First-principles data

Task: estimate the r2SCAN+rVV10 result for Ba2ZnSbAs (P21/m, no. 11) (for T = 300 K).
Answer: frequency at which the normalised accumulated lattice thermal conductivity for 100 nm crystallites reaches 50% 44 1/cm and frequency at which the normalised accumulated lattice thermal conductivity for 100 nm crystallites reaches 90% 95 1/cm

Task: estimate the r2SCAN+rVV10 result for Li2C2O2N8·4H2O (P-1, no. 2) (remark: without LO-TO splitting).
Answer: maximum zone-center phonon frequency (no LO-TO splitting) 3629 1/cm

Task: estimate the r2SCAN+rVV10 result for Cs2AgAuCl6 (I4/mmm).
Answer: E_hull 0.0 meV atom⁻¹, cohesive energy of the solid 3.02 eV/atom, ρ_calc 4.57 g/cm3 and formation enthalpy with spin-orbit coupling -1.386 eV/atom

Q: What does r2SCAN give for ilmenite-type lithium metaarsenate (R-3, no. 148) (for T = 600 K)?
A: The lattice contribution to the thermal conductivity along a within one grain of size 100 nm is 9.0 W/mK, the lattice thermal conductivity κ_L of an individual 100 nm crystallite along the b axis is 9.0 W/mK and the lattice thermal conductivity along the c axis within a single 100 nm grain is 2.7 W/mK.